Q: What does rev-vdW-DF2 give for orthorhombic C (#69) (uniaxial strain ε = +2% along [100])?
A: The total energy per atom referenced to zero strain is 10.73 meV atom⁻¹ and the uniaxial tensile stress (negative in compression) is 19.49 GPa.

Task: estimate the PBEsol result for hexagonal SrAlGe (#187) (remark: without LO-TO splitting).
Answer: ω_max(Γ) 356 cm^-1

Task: estimate the PBEsol result for Ge3Si3N8 (Cc).
Answer: d_min(N–first shell) 1.737 Å and largest N–ligand distance in the first coordination shell 1.864 Å

Q: What does r2SCAN give for Ti2NbCo8Cu (Pmm2) (-2% biaxial strain in the (001) plane)?
A: The unit-cell parameter a is 4.534 Å, the cell parameter along the b axis is 4.539 Å, the lattice parameter c is 6.702 Å, the density ρ is 8.711 g/cc, the mean nearest-neighbour distance is 2.382 Å and the d_min(Co–first shell) is 2.233 Å.